cleavage of the Zn(NH2)–Cl bond in gas-phase ZnCl(NH2) by ωB97M-V//ωB97X-D3(BJ) (remark: not checked against measurements) => ΔE_diss(0 K) 4.62 eV